Simulation summary

r2SCAN+rVV10 shifted to the HSE06 gap run on Tl2Ac2Ti3O10 (space group I4/mmm) finished: threshold energy for direct absorption of 1 per micrometer = 4.18 eV, calculated onset–gap separation (E_onset − E_gap) = 1.61 eV, threshold energy for direct absorption of 10 per micrometer = 4.31 eV, optical absorption coefficient for vertical transitions at a wavelength of 589 nm = 0.00 per μm, η_max of an ideal 0.5 μm thick solar cell (direct transitions only) = 0.1 %
r2SCAN shifted to the HSE06 gap + SOC run on Cs2SrPa2O7 (space group I4/mmm) finished: threshold energy for direct absorption of 1 per micrometer = 5.12 eV, calculated onset–gap separation (E_onset − E_gap) = 0.54 eV, threshold energy for direct absorption of 10 per micrometer = 5.92 eV, optical absorption coefficient for vertical transitions at a wavelength of 589 nm = 0.00 per μm, η_max of an ideal 0.5 μm thick solar cell (direct transitions only) = 0.0 %
r2SCAN+rVV10 shifted to the HSE06 gap run on C₁₀H₂₀I₂N₂O₂Si₂ (space group P2₁/c) finished: threshold energy for direct absorption of 1 per micrometer = 4.40 eV, calculated onset–gap separation (E_onset − E_gap) = 0.01 eV, threshold energy for direct absorption of 10 per micrometer = 4.89 eV, optical absorption coefficient for vertical transitions at a wavelength of 589 nm = 0.00 per μm, η_max of an ideal 0.5 μm thick solar cell (direct transitions only) = 0.0 %
r2SCAN+U shifted to the HSE06 gap run on Tl3BaMn2F9 (space group P-3m1) finished: threshold energy for direct absorption of 1 per micrometer = 4.31 eV, calculated onset–gap separation (E_onset − E_gap) = 0.37 eV, threshold energy for direct absorption of 10 per micrometer = 5.81 eV, optical absorption coefficient for vertical transitions at a wavelength of 589 nm = 0.00 per μm, η_max of an ideal 0.5 μm thick solar cell (direct transitions only) = 0.0 %
r2SCAN+U shifted to the HSE06 gap run on RaCoF6 (space group C2/m) finished: threshold energy for direct absorption of 1 per micrometer = 4.20 eV, calculated onset–gap separation (E_onset − E_gap) = 0.39 eV, threshold energy for direct absorption of 10 per micrometer = 4.80 eV, optical absorption coefficient for vertical transitions at a wavelength of 589 nm = 0.00 per μm, η_max of an ideal 0.5 μm thick solar cell (direct transitions only) = 0.0 %
r2SCAN+rVV10 shifted to the HSE06 gap run on C20H16 (space group P-1) finished: threshold energy for direct absorption of 1 per micrometer = 3.77 eV, calculated onset–gap separation (E_onset − E_gap) = 0.06 eV, threshold energy for direct absorption of 10 per micrometer = 4.11 eV, optical absorption coefficient for vertical transitions at a wavelength of 589 nm = 0.00 per μm, η_max of an ideal 0.5 μm thick solar cell (direct transitions only) = 0.3 %
r2SCAN shifted to the HSE06 gap run on defect chalcopyrite HgAl₂S₄ finished: threshold energy for direct absorption of 1 per micrometer = 3.25 eV, calculated onset–gap separation (E_onset − E_gap) = 0.12 eV, threshold energy for direct absorption of 10 per micrometer = 3.88 eV, optical absorption coefficient for vertical transitions at a wavelength of 589 nm = 0.00 per μm, η_max of an ideal 0.5 μm thick solar cell (direct transitions only) = 2.4 %
r2SCAN+rVV10 shifted to the HSE06 gap run on Cs₂KInI₄ (space group P2/m) finished: threshold energy for direct absorption of 1 per micrometer = 3.70 eV, calculated onset–gap separation (E_onset − E_gap) = 0.18 eV, threshold energy for direct absorption of 10 per micrometer = 4.10 eV, optical absorption coefficient for vertical transitions at a wavelength of 589 nm = 0.00 per μm, η_max of an ideal 0.5 μm thick solar cell (direct transitions only) = 0.5 %
r2SCAN+U shifted to the HSE06 gap run on MnCr₂TiO₆ (space group R3) finished: threshold energy for direct absorption of 1 per micrometer = 3.31 eV, calculated onset–gap separation (E_onset − E_gap) = 0.20 eV, threshold energy for direct absorption of 10 per micrometer = 3.41 eV, optical absorption coefficient for vertical transitions at a wavelength of 589 nm = 0.00 per μm, η_max of an ideal 0.5 μm thick solar cell (direct transitions only) = 2.1 %
r2SCAN shifted to the HSE06 gap + SOC run on PoF₄ (space group I4₁/amd) finished: threshold energy for direct absorption of 1 per micrometer = 4.62 eV, calculated onset–gap separation (E_onset − E_gap) = 0.04 eV, threshold energy for direct absorption of 10 per micrometer = 4.87 eV, optical absorption coefficient for vertical transitions at a wavelength of 589 nm = 0.00 per μm, η_max of an ideal 0.5 μm thick solar cell (direct transitions only) = 0.0 %
r2SCAN+rVV10 shifted to the HSE06 gap run on K₈H₃Br₄Cl (space group R3̄m) finished: threshold energy for direct absorption of 1 per micrometer = 4.98 eV, calculated onset–gap separation (E_onset − E_gap) = 0.10 eV, threshold energy for direct absorption of 10 per micrometer = 5.22 eV, optical absorption coefficient for vertical transitions at a wavelength of 589 nm = 0.00 per μm, η_max of an ideal 0.5 μm thick solar cell (direct transitions only) = 0.0 %
r2SCAN+U shifted to the HSE06 gap run on Rb2KMn2F7 (space group I4/mmm) finished: threshold energy for direct absorption of 1 per micrometer = 6.66 eV, calculated onset–gap separation (E_onset − E_gap) = 1.64 eV, threshold energy for direct absorption of 10 per micrometer = 7.70 eV, optical absorption coefficient for vertical transitions at a wavelength of 589 nm = 0.00 per μm, η_max of an ideal 0.5 μm thick solar cell (direct transitions only) = 0.0 %
r2SCAN shifted to the HSE06 gap run on FrGd₂F₇ (space group Cmmm) finished: threshold energy for direct absorption of 1 per micrometer = 8.67 eV, calculated onset–gap separation (E_onset − E_gap) = 0.32 eV, threshold energy for direct absorption of 10 per micrometer = 8.84 eV, optical absorption coefficient for vertical transitions at a wavelength of 589 nm = 0.00 per μm, η_max of an ideal 0.5 μm thick solar cell (direct transitions only) = 0.0 %
r2SCAN+rVV10 shifted to the HSE06 gap run on C₁₄H₁₆N₂O₆S₂ (space group P2₁/c) finished: threshold energy for direct absorption of 1 per micrometer = 3.27 eV, calculated onset–gap separation (E_onset − E_gap) = 0.16 eV, threshold energy for direct absorption of 10 per micrometer = 4.44 eV, optical absorption coefficient for vertical transitions at a wavelength of 589 nm = 0.00 per μm, η_max of an ideal 0.5 μm thick solar cell (direct transitions only) = 0.6 %
r2SCAN shifted to the HSE06 gap run on CaMgSi₂O₆ (space group C2/c) finished: threshold energy for direct absorption of 1 per micrometer = 6.98 eV, calculated onset–gap separation (E_onset − E_gap) = 0.47 eV, threshold energy for direct absorption of 10 per micrometer = 8.16 eV, optical absorption coefficient for vertical transitions at a wavelength of 589 nm = 0.00 per μm, η_max of an ideal 0.5 μm thick solar cell (direct transitions only) = 0.0 %
r2SCAN shifted to the HSE06 gap run on Ba₂ErPuO₆ (space group C2/m) (remark: 4f levels left out) finished: threshold energy for direct absorption of 1 per micrometer = 3.99 eV, calculated onset–gap separation (E_onset − E_gap) = 0.86 eV, threshold energy for direct absorption of 10 per micrometer = 5.01 eV, optical absorption coefficient for vertical transitions at a wavelength of 589 nm = 0.00 per μm, η_max of an ideal 0.5 μm thick solar cell (direct transitions only) = 0.2 %